Simulation summary

## SrCrTeO6 (space group No. 163)
r2SCAN+SOC results
magnetocrystalline anisotropy K: 0.016 MJ/m³
magnetocrystalline anisotropy energy: 0.012 meV per magnetic atom

## CaIr2O6 (space group No. 62), 193Ir Mössbauer spectroscopy
r²SCAN results
quadrupolar splitting for Ir: -2.06 mm/s
electric field gradient V_zz at Ir: -13.1 ×10²¹ V/m²
quadrupole asymmetry parameter for iridium: 0.38

## As2TeSe2 (space group C2/m), Ge on As's site, site 4i at 0.3 0 0.86, in the growth that favours it most
r2SCAN+rVV10 with HSE06 band edges results
charge-state +1 formation energy (E_F at the VB maximum): 0.23 eV
charge-state 0 formation energy (E_F at the VB maximum): 0.53 eV
charge-state -1 formation energy (E_F at the VB maximum): 0.93 eV

## Bi11Sb (space group Cm), 121Sb Mössbauer spectrum
r2SCAN+rVV10 results
quadrupole asymmetry parameter for antimony: 0.04

## Ba2NdPaO6 (space group Fm-3m)
r²SCAN results
remark: 4f levels left out
formation energy per atom including spin-orbit coupling: -3.506 eV/atom

## SrRuB (space group P4/nmm)
r2SCAN+rVV10 results
(ρλ)_max (worst transport axis): 171 ×10⁻¹⁶ Ω m²

## ordered Hf0.5Zr0.5O2 (space group No. 65), tantalum substituting for zirconium, in the growth that favours it most
r2SCAN with HSE06 band edges results
remark: further charges may be stable
charge-state 0 formation energy (E_F at the VB maximum): 0.45 eV

## phosphenic fluoride (space group No. 19)
r2SCAN+rVV10 results
r.m.s. amplitude of vibration of phosphorus parallel to the a axis at 298 K: 0.086 angstrom
root mean square displacement (RMSD) of P along the crystallographic b axis at 298 K: 0.113 angstrom
rms thermal displacement of P atoms parallel to c at 298 K: 0.106 angstrom
r.m.s. amplitude of vibration of oxygen parallel to the a axis at 298 K: 0.118 angstrom
root mean square displacement (RMSD) of O along the crystallographic b axis at 298 K: 0.170 angstrom
rms thermal displacement of O atoms parallel to c at 298 K: 0.131 angstrom

## KMnOsO6 (space group P312)
r²SCAN results
electric field gradient V_zz at Os: -29.0 ×10²¹ V/m²
quadrupole asymmetry parameter for osmium: 0.26
Os quadrupolar coupling constant C_Q (absolute value): 603 MHz
highest-frequency Os NQR line: 305 MHz

## Sc4CoCu2 (space group No. 65)
r2SCAN+SOC results
Co orbital moment for magnetization along the b axis: 0.043 Bohr magnetons

## ZnMnTeSe (space group No. 160)
r2SCAN+rVV10 results
rms thermal displacement of Zn atoms parallel to c at 298 K: 0.137 angstrom
Zn RMS displacement ⊥ c at 298 K: 0.128 angstrom
rms thermal displacement of Mn atoms parallel to c at 298 K: 0.131 angstrom
Mn RMS displacement ⊥ c at 298 K: 0.129 angstrom
rms thermal displacement of Te atoms parallel to c at 298 K: 0.118 angstrom
Te RMS displacement ⊥ c at 298 K: 0.115 angstrom

## ordered W0.25Mo0.75Se2 (space group No. 187)
r2SCAN+SOC results
remark: The undoped crystal's own electrons and holes change the coefficient by 10 μV/K or more up to 10¹⁸ per cm³ at 900 K, and the second set's often at heavier doping and lower temperature too. Those values hang on the gap, and on giving electrons and holes the same relaxation time. r2SCAN usually makes a gap too narrow
intrinsic S_aa(600 K): -57 μV K⁻¹
intrinsic S_aa(900 K): -16 μV K⁻¹
intrinsic c-axis thermopower at 600 K: -769 μV K⁻¹